Simulation summary

IrAl (Pm-3m), K migration by the vacancy mechanism, on Al's site, paired with a vacancy of Al | r²SCAN | Bader charge of K (at the transition state): 0.53 e | magnetic moment of K (at the transition state): 0 μB | relaxation volume (at the transition state): 11.6 Å³ | shortest K-Ir distance (at the transition state): 2.70 Å | shortest K-Al distance (at the transition state): 3.00 Å
CoSi2 (cobalt disilicide) (Fm-3m), potassium dopant on a cobalt site (K_{Co}) | r²SCAN | Bader charge of K: 0.55 e | magnetic moment of K: 0 μB | relaxation volume: 28.1 Å³ | shortest K-Si distance: 2.80 Å